First-principles data

PBEsol predicts that AmOCl (space group P4/nmm) (+2.25% uniaxial strain along [110], other dimensions held) has a largest spin moment on one atom of 5.354 μB, an energy relative to the unstrained cell of 3.418 meV/atom and a uniaxial stress, positive in tension of 3.054 GPa. LDA (VWN) predicts that Pd3Fe (space group Pmmn) (spins up-down-up-down) has a largest spin moment on one atom of 3.178 μB and an energy relative to the parallel start of 145.7 meV per Fe atom. In experiments on Pd3Fe (Cu3Au type, Pm-3m), the ordered moment is 2.72 μB (for Fe, ordered state). r2SCAN predicts that V2NiMnO7 (space group C2) (-1.5% uniaxial strain along [001]) (remark: not the ground state) has a largest spin moment on one atom of 4.152 μB, an energy relative to the unstrained cell of 0.984 meV/atom and a uniaxial stress, positive in tension of -1.745 GPa. LDA+U gives H4MnO2Cl2 (space group C2/m) (+3% uniaxial strain along [001], other dimensions held) (remark: not the ground state) a largest spin moment on one atom of 4.520 μB. r2SCAN predicts that Sr2FeZnO6 (space group Fm-3m) (remark: doubtful: two programs disagree under PBEsol) has a largest spin moment on one atom of 2.498 μB. DD-RSH-CAM predicts that C4H12Cl2CoN20 (space group P4nc) (at 16 GPa) has a largest spin moment on one atom of 0.912 μB. LDA+U predicts that CrLi2NaO4 (space group I-42m) has a largest spin moment on one atom of 1.069 μB. HSE06 predicts that VRbBr3 (space group P63/mmc) has a largest spin moment on one atom of 2.673 μB. Measurements on VRbBr3 (P63/mmc) find an ordered moment of 1.53 μB (for V, neutron diffraction). PBEsol gives Mo2CuZnO8 (space group P-1) a largest spin moment on one atom of 0.563 μB. PBEsol predicts that InNd2NO3 (space group I4mm) has a largest spin moment on one atom of 2.863 μB. r2SCAN gives NiTaF6 (space group I4/mmm) (remark: doubtful: the run may have ended in a false, metastable or unconverged electronic or spin state) a largest spin moment on one atom of 1.280 μB. WC predicts that In2MoSbO8 (space group Cmmm) has a largest spin moment on one atom of 0.717 μB. PBEsol gives CoFeB2 (space group Amm2) (+1% biaxial strain in the (100) plane) (remark: doubtful: a reported test of magnetic order or of stability may not show what is said of it) a largest spin moment on one atom of 0.939 μB. HSE06 predicts that AlRuCrHf (space group F-43m) (+1.6% biaxial strain in the (111) plane) has a largest spin moment on one atom of 3.425 μB. PBEsol predicts that GaCoRbF6 (space group P-31c) has a largest spin moment on one atom of 2.615 μB and an energy relative to the P312 order of -0.023 meV/atom. HSE06 gives BeMn3Te4 (space group P-4m2) (+0.75% uniaxial strain along [110]) a largest spin moment on one atom of 4.470 μB. v2-sregTM gives Al2PdRhFe2Ti2 (space group P-4m2) a largest spin moment on one atom of 0.715 μB. HSE06 gives H4MnO2F2 (space group C2/m) a largest spin moment on one atom of 4.256 μB and a median energy of the optical transitions of 16.46 eV. HSE06 gives CrCoLi2O4 (space group C2/m) (+1% uniaxial strain along [001]) a largest spin moment on one atom of 2.820 μB. LAK gives RuTiSr4O8 (space group Cmmm) a largest spin moment on one atom of 1.514 μB. r2SCAN gives VTlCsF2Br4 (space group I-4m2) a largest spin moment on one atom of 0.981 μB. HSE06 predicts that Na2InNiF8 (space group P2/m) has a largest spin moment on one atom of 0.910 μB. r2SCAN gives MnRb2H4 (space group I4/mmm) (on the lattice of Rb2MgH4) a largest spin moment on one atom of 4.444 μB. MVS predicts that TaCr3Ag2S8 (space group R-3m) (spins up-up-down) has a largest spin moment on one atom of 3.029 μB.